According to r2SCAN, the boron dopant replacing silicon at site 3 of plane 1, next to 2 Ti, 1 Ge and 2 Si atoms, at the interface between Si$_{0.5}$Ge$_{0.5}$ and amorphous Ti$_{0.50}$(Si,Ge)0.50 (sample 16) has a volume added by the dopant of -13.0 Å³, an energy left once the dopant is taken out of 0.0012 eV and a volume change left once the dopant is taken out, in size of 0.47 Å³.